| Formula | Case | Theory | Remark | Result |
|---|---|---|---|---|
| gas-phase reaction LaCp3 + NH3 → LaCp2(NH2) + CpH | - | r2SCAN-D4//PBE0-D3(BJ) | not checked against measurements; the saddle lies below the separated products; the barrier from the reactants' complex may be much higher | ΔH‡ (298 K), one step, relative to separated reactants 71.0 kJ/mol |
| gas-phase reaction HfCp2Cl2 + SiH(OSiH3)3 → Hf(Si(OSiH3)3)CpCl2 + CpH | second reactant: a molecular model of a hydride; surface modeled: silica | r2SCAN-D4//ωB97X-D3(BJ) | not checked against measurements | activation enthalpy ΔH‡ at 298 K for the singlet pathway from isolated reactants 222.2 kJ/mol |
| gas-phase reaction BCl2(NHiPr) → BCl2(NH2) + propene | - | r2SCAN-D4//PBE0-D3(BJ) | not checked against measurements | one-step activation enthalpy at 298 K 300.5 kJ/mol |
| gas-phase reaction Si(NHtBu)(OMe)3 → Si(NH2)(OMe)3 + Me2C=CH2 | - | r2SCAN-D4//PBE0-D3(BJ) | not checked against measurements | one-step activation enthalpy at 298 K 265.9 kJ/mol |
| gas-phase reaction Al(C2H5)2Cp → AlH(C2H5)Cp + C2H4 | - | CCSD(T)//PBE0-D3(BJ) | the same calculation in ωB97M-V missed its lab check on main-group barriers | ΔH‡(298 K), single step 161.6 kJ/mol |
| the gas-phase reaction Sc(OtBu)3 + NH3 → Sc(NH2)(OtBu)2 + tBuOH | - | ωB97M-V//PBE0-D3(BJ) | not checked against measurements; the saddle lies below the separated products; the reactants first form a complex; the barrier from the reactants' complex may be much higher | ΔH‡ (298 K), one step, relative to separated reactants -31.6 kJ/mol; one-step free-energy barrier at T = 298 K and p = 1 bar, measured from the isolated reactants 24 kJ/mol; one-step free-energy barrier at T = 500 K and p = 1 bar, measured from the isolated reactants 62 kJ/mol; one-step free-energy barrier at T = 700 K and p = 1 bar, measured from the isolated reactants 100 kJ/mol |
| gas-phase abstraction Ru(PhEt)(chd) + CH3 → Ru(cyclo[CH2CHCHCHCHCH])(PhEt) + CH4 | PhEt: ethylbenzene, chd: 1,3-cyclohexadiene | PBE0-D3(BJ)//ωB97X-D3(BJ) | the same calculation in ωB97M-V missed its lab check on activation energies | H(TS) − H(separated reactants) at 298 K on the doublet (S = 1/2) surface 18.0 kJ/mol |
| gas-phase reaction HfBr4 + H2S → HfBr3(SH) + HBr | - | ωB97M(2)//PBE0-D3(BJ) | not checked against measurements; the barrier from the reactants' complex may be much higher | ΔH‡ (298 K), one step, relative to separated reactants 73.9 kJ/mol |
| the gas-phase reaction GaMe2Cl + HF → GaMe2F + HCl | - | ωB97M(2)//PBE0-D3(BJ) | not checked against measurements; the saddle lies below the separated products; the reactants first form a complex; the barrier from the reactants' complex may be much higher | ΔH‡ (298 K), one step, relative to separated reactants -3.4 kJ/mol |
| gas-phase reaction Mo(OMe)6 + NH3 → Mo(NH2)(OMe)5 + MeOH | - | ωB97M(2)//PBE0-D3(BJ) | not checked against measurements; the barrier from the reactants' complex may be much higher | ΔH‡ (298 K), one step, relative to separated reactants 79.9 kJ/mol |
| gas-phase reaction Si(CH3)3(NHSi(CH3)3) + Si(NH2)(OSiH3)3 → Si(CH3)3(NHSi(OSiH3)3) + Si(CH3)3(NH2) | second reactant: a molecular model of an amino group on oxide; surface modeled: silicon oxynitride | PBE0-D3(BJ)//ωB97X-D3(BJ) | not checked against measurements | activation enthalpy ΔH‡ at 298 K for the singlet pathway from isolated reactants 120.1 kJ/mol |
| gas-phase reaction Zr(OMe)4 + H2S → Zr(OMe)3(SH) + MeOH | - | ωB97M-V//PBE0-D3(BJ) | not checked against measurements; the saddle lies below the separated products; the barrier from the reactants' complex may be much higher | ΔH‡ (298 K), one step, relative to separated reactants 14.5 kJ/mol; one-step free-energy barrier at T = 298 K and p = 1 bar, measured from the isolated reactants 57 kJ/mol; one-step free-energy barrier at T = 500 K and p = 1 bar, measured from the isolated reactants 85 kJ/mol; one-step free-energy barrier at T = 700 K and p = 1 bar, measured from the isolated reactants 113 kJ/mol |
| gas-phase reaction InH2(NCO) → InH + HNCO | - | r2SCAN-D4//PBE0-D3(BJ) | not checked against measurements | one-step activation enthalpy at 298 K 176.2 kJ/mol |
| the gas-phase protolysis TaF5 + (CH3)2NNH2 → Ta(CH3N(CH3)NH)F4 + HF | - | r2SCAN-D4//ωB97X-D3(BJ) | the same calculation in ωB97M-V missed its lab check on activation energies; the saddle lies below the separated products | activation enthalpy ΔH‡ at 298 K for the singlet pathway from isolated reactants -10.2 kJ/mol |
| gas-phase reaction WCl5 + Si(OOH)(OSiH3)3 → W(OOSi(OSiH3)3)Cl4 + HCl | second reactant: a molecular model of a hydroperoxide; surface modeled: silica | PBE0-D3(BJ)//ωB97X-D3(BJ) | not checked against measurements; strong spin-orbit coupling is left out | H(TS) − H(separated reactants) at 298 K on the doublet (S = 1/2) surface -3.2 kJ/mol |
| gas-phase reaction Sn(iPr)(NMe2)3 → SnH(iPr)(NMe2)2 + MeN=CH2 | - | CCSD(T)//PBE0-D3(BJ) | not checked against measurements | one-step activation enthalpy at 298 K 237.8 kJ/mol |
| gas-phase reaction P(vinyl)3 → PH(vinyl)2 + C2H2 | - | r2SCAN-D4//PBE0-D3(BJ) | not checked against measurements | one-step activation enthalpy at 298 K 271.3 kJ/mol |
| gas-phase reaction Sn(NMe2)4 + H2O → Sn(NMe2)3(OH) + HNMe2 | - | PBE0-D3(BJ) | not checked against measurements; the reactants first form a complex; the barrier from the reactants' complex may be much higher | ΔH‡ (298 K), one step, relative to separated reactants -9.9 kJ/mol; entropy of the transition state relative to the separated reactants at 298 K and 1 bar, single step -150 J/(mol K) |
| gas-phase reaction Sn(dmamp)2 + HF → SnF(dmamp) + Hdmamp | dmamp: 1-dimethylamino-2-methyl-2-propoxo | ωB97M(2)//PBE0-D3(BJ) | not checked against measurements; the saddle lies below the separated products; the reactants first form a complex; the barrier from the reactants' complex may be much higher | ΔH‡ (298 K), one step, relative to separated reactants -26.4 kJ/mol |
| the gas-phase ligand exchange TiF4 + SiH(CH3)3 → TiHF3 + SiF(CH3)3 | - | PBE0-D3(BJ)//ωB97X-D3(BJ) | not checked against measurements | activation enthalpy ΔH‡ at 298 K for the singlet pathway from isolated reactants 85.3 kJ/mol |
| gas-phase reaction Ti(OMe)3(OiPr) → Ti(OH)(OMe)3 + propene | - | ωB97M-V//PBE0-D3(BJ) in PySCF | not checked against measurements | one-step activation enthalpy at 298 K 245.9 kJ/mol |
| formation of Si(CH₃)₃ and SiH₃Cl from SiCl(CH₃)₃ and SiH₃ via gas-phase abstraction | - | PBE0-D3(BJ)//ωB97X-D3(BJ) | the same calculation in ωB97M-V missed its lab check on activation energies | H(TS) − H(separated reactants) at 298 K on the doublet (S = 1/2) surface 77.4 kJ/mol |
| gas-phase abstraction Ni(acac)2 + H → Ni(CH3C(O)CHC(CH2)O)(acac) + H2 | acac: acetylacetonate | ωB97M-V//ωB97X-D3(BJ) | this method missed its lab check on activation energies; a ground state's spin is unsure | enthalpic barrier on the quartet potential energy surface at 298 K with respect to infinitely separated reactants 29.0 kJ/mol |
| gas-phase reaction SiPh(OMe)3 + HF → SiPhF(OMe)2 + MeOH | - | CCSD(T)//PBE0-D3(BJ) | not checked against measurements; the barrier from the reactants' complex may be much higher | ΔH‡ (298 K), one step, relative to separated reactants 55.2 kJ/mol |